At the DFT-PBEsol level, a (0 1 0)-oriented Mo$_2$W$_2$Nb surface [#69] (6.7 Å thin film) shows a mean distance to the nearest neighbour of 2.688 Å, a distance between the film's outermost nuclei of 4.643 Å and a shortest distance between two atoms of 2.656 Å.
According to DFT-PBE, a (1 0 0)-oriented W$_2$NbSi$_6$ surface [#12] (11.9 Å thin film) has a mean distance to the nearest neighbour of 2.527 Å, a distance between the film's outermost nuclei of 11.51 Å and a shortest distance between two atoms of 2.332 Å.
At the DFT-PBEsol level, the (0001) surface of MoSnSi [P3212] (9.3 Å film) shows a mean distance to the nearest neighbour of 2.557 Å, a distance between the film's outermost nuclei of 7.663 Å and a shortest distance between two atoms of 2.450 Å.
At the DFT (r2SCAN) level, a two-dimensional crystal of Al$_8$Te$_4$SeS$_3$ shows a mean distance to the nearest neighbour of 2.499 Å, a height between the outermost atoms of 5.016 Å, a lattice constant a of 7.718 Å, a mean distance from Se to its 3 nearest neighbours of 2.511 Å and a mean distance from S to its 3 nearest neighbours of 2.394 Å.
At the DFT-PBEsol level, the (100) surface of TaNbO5 [Pmn21] (7.7 Å film) shows a mean distance to the nearest neighbour of 1.859 Å, a distance between the film's outermost nuclei of 6.311 Å and a shortest distance between two atoms of 1.829 Å.
At the DFT-PBEsol level, a (1 0 0)-oriented sodium zinc antimonide surface [#129] (4.4 Å thin film) shows a mean distance to the nearest neighbour of 2.757 Å, a distance between the film's outermost nuclei of 2.328 Å and a shortest distance between two atoms of 2.632 Å.
At the DFT-PBE level, a (11$\bar{2}$0)-oriented InScN$_2$ surface [#166] (8.2 Å thin film) shows a mean distance to the nearest neighbour of 2.189 Å, a distance between the film's outermost nuclei of 6.552 Å and a shortest distance between two atoms of 2.081 Å.
According to DFT-PBEsol, a (001) thin film of PdCo (≈9-Å-thick layer, film plane {311} in the underlying cubic frame, outermost Pd exchanged for Pt) has a mean distance to the nearest neighbour of 2.490 Å, a height between the outermost atoms of 7.162 Å and a distance from a replaced site to the nearest atom of the rest of the film of 2.512 Å.
According to DFT-PBEsol, the (010) surface of Ba2LaTaO6 [C2/m] (12.1 Å film) has a mean distance to the nearest neighbour of 2.146 Å, a distance between the film's outermost nuclei of 11.27 Å and a shortest distance between two atoms of 1.851 Å.
According to DFT-PBE, a (0001)-oriented hexagonal vanadium disilicide surface (6.4 Å thin film) has a mean distance to the nearest neighbour of 2.501 Å, a distance between the film's outermost nuclei of 4.363 Å and a shortest distance between two atoms of 2.460 Å.
At the PBE+D3(BJ) level, a two-dimensional crystal of InSb$_3$Se$_3$Te$_3$ [#6] (1 layer thick) shows a mean distance to the nearest neighbour of 2.840 Å, a height between the outermost atoms of 7.149 Å, a lattice constant a of 4.121 Å and a lattice constant b of 7.092 Å.
At the DFT-PBEsol level, a (11$\bar{2}$0)-oriented GaInPSb surface [#160] (4.2 Å thin film) shows a mean distance to the nearest neighbour of 2.431 Å, a distance between the film's outermost nuclei of 2.883 Å and a shortest distance between two atoms of 2.318 Å.